Calculated properties

Formula; Symmetry; Case; lab value; Method; Result
Y2GeO5 (yttrium oxyorthogermanate); C2/c, No. 15; -; -; r²SCAN; "lattice thermal conductivity along a at 300 K by the Boltzmann equation in r2SCAN 3.29 W/(m K); lattice thermal conductivity along b at 300 K by the Boltzmann equation in r2SCAN 3.37 W/(m K); lattice thermal conductivity along c at 300 K by the Boltzmann equation in r2SCAN 3.06 W/(m K); free path beyond which half of the heat is carried at 300 K by the Boltzmann equation in r2SCAN 21.8 nm; mean lattice thermal conductivity with one isotope of each element at 300 K by the Boltzmann equation in r2SCAN 3.24 W/(m K); share of the heat-carrying phonons' scattering that is by four-phonon collisions at 300 K by the Boltzmann equation in r2SCAN 7.7 %"
Fe3Pd13; Amm2, No. 38; -; -; r²SCAN; bulk modulus 182 GPa
EuGe2-type calcium disilicide; -; -; CaSi2 (R-3m): density 2.399 g/cm³ (X-ray); vdW-DF-cx; "density 2.54 g/cm³; energy above competing phases 14 meV/atom; states at Fermi level 0.18 per eV per atom"
beta-Al2TiO5; Cmcm; -; density 3.702 g/cm³; r2SCAN+rVV10; "density 3.74 g/cm³; energy above competing phases 33 meV/atom; cohesive energy 6.67 eV/atom"
InMoO3; P-1; (101) surface; -; r2SCAN+U; ionization potential 5.52 eV
Ca2SnO4 (calcium orthostannate); Pbam, No. 55; -; -; HSE06, with r2SCAN's spin-orbit correction; theoretical band gap in the photodiode 4.50 eV
L10 MnPd; P4/mmm, No. 123; -; -; r²SCAN; magnetic moment 0.00 μB/atom
CuMn2O4 (copper manganite); P4332, No. 212; temperature: 300; -; r2SCAN+U; "share of the heat-carrying phonons' scattering that is by four-phonon collisions at 300 K by the Boltzmann equation in r2SCAN+U 6.4 %; free path beyond which half of the heat is carried at 300 K by the Boltzmann equation in r2SCAN+U 74.2 nm"